Simulation summary

Within PBEsol, Cd5ZnSe2Te4 (P3m1) is found to have a lowest optical-branch frequency at the BZ center (negative for an imaginary mode) of 19.14 cm^-1.

Within PET-OMAD-S (machine-learned potential), Mo4GeC2Sb (P-6m2) is found to have a V/N of 13.8 Å³/atom.